At the r²SCAN+SOC level, Ge1 Pt1 Sn1 (F$\bar{4}$3m, cubic) shows a density of electronic states g(E) within roughly 0.4 eV on either side of the Fermi level of 0.379 states/eV per atom.
At the optB88-vdW level, MgMnIn4Se8 (R3m) (remark: not the ground state) shows a density of electronic states g(E) within roughly 0.4 eV on either side of the Fermi level of 0.142 states/eV per atom, a spin polarisation in the vicinity of the Fermi level of 68.40 % and a largest local magnetic moment (spin contribution) of 4.212 Bohr magnetons.
According to LDA, Ba3 Fe2 Nb1 O9 (P$\bar{3}$m1, trigonal) (remark: doubtful: the average over energy may be far from the value at the Fermi level itself, and can even change the other way) has a density of electronic states g(E) within roughly 0.4 eV on either side of the Fermi level of 0.260 states/eV per atom and a spin polarisation in the vicinity of the Fermi level of -44.65 %.
According to HSE12s, YRhPt (C2/m) has a density of electronic states g(E) within roughly 0.4 eV on either side of the Fermi level of 0.614 states/eV per atom.
According to r2SCAN, V substituting for Pt in PtCu3 (Pm-3m) (1 in 8) has a density of electronic states g(E) within roughly 0.4 eV on either side of the Fermi level of 0.452 states/eV per atom, a spin polarisation in the vicinity of the Fermi level of 10.78 % and a largest local magnetic moment (spin contribution) of 2.199 Bohr magnetons.
According to TM, gallium on the tin site (Ga$_{\mathrm{Sn}}$) (site 5 of 7) in Bi1 Ni6 Sn7 (Pm, monoclinic) (1 out of 14) has a density of electronic states g(E) within roughly 0.4 eV on either side of the Fermi level of 0.452 states/eV per atom.
According to r2SCAN, Ir6 Ti5 V1 (Immm, orthorhombic) has a density of electronic states g(E) within roughly 0.4 eV on either side of the Fermi level of 0.619 states/eV per atom.
At the LDA level, neutral antisite carbon on the aluminum sublattice (C$_{\mathrm{Al}}$) in Al1 C2 W1 (P3m1, trigonal) (36-atom simulation cell) shows a density of electronic states g(E) within roughly 0.4 eV on either side of the Fermi level of 0.328 states/eV per atom.
According to HSE06, Si substituting for As in CaPd2PAs (I4mm) (1 in 9) has a density of electronic states g(E) within roughly 0.4 eV on either side of the Fermi level of 0.306 states/eV per atom.
At the BEEF-vdW level, Cu2 In2 Ni1 Rh1 Zr2 (P$\bar{4}$m2, tetragonal) shows a density of electronic states g(E) within roughly 0.4 eV on either side of the Fermi level of 0.587 states/eV per atom.
At the HSE06 level, Sc4SbBi3 (P2/c) shows a density of electronic states g(E) within roughly 0.4 eV on either side of the Fermi level of 0.127 states/eV per atom.
At the HSE12 level, a neutral Ta vacancy (site 1 of 3) in TiTa3Nb2C3 (P3m1) (36-atom cell) shows a density of electronic states g(E) within roughly 0.4 eV on either side of the Fermi level of 0.384 states/eV per atom.
According to HSE06, hydrogen on the nitrogen site (H$_{\mathrm{N}}$) in Ga1 N1 Zr3 (Cmcm, orthorhombic) (1 out of 6) has a density of electronic states g(E) within roughly 0.4 eV on either side of the Fermi level of 0.439 states/eV per atom.
According to TM, B substituting for P (site 1 of 2) in hexagonal ZrP (P63/mmc) (1 in 16) has a density of electronic states g(E) within roughly 0.4 eV on either side of the Fermi level of 0.321 states/eV per atom.
According to r2SCAN, gold on the silver site (Au$_{\mathrm{Ag}}$) in Ag2 La1 Mg1 (P6$_3$/mmc, hexagonal) (1 out of 16) has a density of electronic states g(E) within roughly 0.4 eV on either side of the Fermi level of 0.691 states/eV per atom.
According to r2SCAN, Nb8 S1 Se3 (I4mm, tetragonal) has a density of electronic states g(E) within roughly 0.4 eV on either side of the Fermi level of 0.559 states/eV per atom.
According to BEEF-vdW, manganese on the tungsten site (Mn$_{\mathrm{W}}$) (14-fold site) in Ta1 W7 (Pm$\bar{3}$, cubic) (with 7.14% manganese) has a density of electronic states g(E) within roughly 0.4 eV on either side of the Fermi level of 0.588 states/eV per atom.
At the PBEsol level, Sb substituting for Ge (10-fold site) in HfTi3Ge2Si6 (C2) (1 in 6) shows a density of electronic states g(E) within roughly 0.4 eV on either side of the Fermi level of 0.333 states/eV per atom.
According to HSE06, ScPd6Sb (P4/mmm) has a density of electronic states g(E) within roughly 0.4 eV on either side of the Fermi level of 0.292 states/eV per atom.
At the HISS level, zinc on the copper site (Zn$_{\mathrm{Cu}}$) (site 1 of 3) in Cu3 La2 Ni1 Si4 (P$\bar{4}$m2, tetragonal) (1 out of 9) shows a density of electronic states g(E) within roughly 0.4 eV on either side of the Fermi level of 0.254 states/eV per atom.
At the HSEsol level, Ag1 Ni3 Ru2 (Pm, monoclinic) shows a density of electronic states g(E) within roughly 0.4 eV on either side of the Fermi level of 0.364 states/eV per atom, a spin polarisation in the vicinity of the Fermi level of -33.74 % and a largest local magnetic moment (spin contribution) of 1.948 Bohr magnetons.
At the HSEsol level, tin on the hafnium site (Sn$_{\mathrm{Hf}}$) in Ba3 Hf2 O9 Sc1 (P$\bar{3}$m1, trigonal) (1 out of 4) shows a density of electronic states g(E) within roughly 0.4 eV on either side of the Fermi level of 0.494 states/eV per atom.
At the TM level, copper on the iridium site (Cu$_{\mathrm{Ir}}$) (site 3 of 3) in B4 Ca2 Ir5 (Fmmm, orthorhombic) (1 out of 15) shows a density of electronic states g(E) within roughly 0.4 eV on either side of the Fermi level of 0.218 states/eV per atom.
According to PBEsol, a neutral magnesium vacancy defect (v$_{\mathrm{Mg}}$) (site 1 of 2) in Ag1 In5 Mg4 (P4/mmm, tetragonal) (40-atom simulation cell) has a density of electronic states g(E) within roughly 0.4 eV on either side of the Fermi level of 0.393 states/eV per atom.